{"compound": "InGa4P5", "space_group": "No. 119", "method": "OFR2", "electron effective mass m* [m0]": 0.13}
{"compound": "AuCuSeS3", "space_group": "No. 11", "method": "r2SCAN+rVV10", "electron effective mass m* [m0]": 0.72}
{"compound": "ThSe2Cl2", "space_group": "No. 12", "system": "atomically thin sheet, 1 monolayer", "method": "rVV10", "electron effective mass m* [m0]": 1.57}
{"compound": "SnGePt2O8", "space_group": "Immm", "method": "HISS", "electron effective mass m* [m0]": 0.33}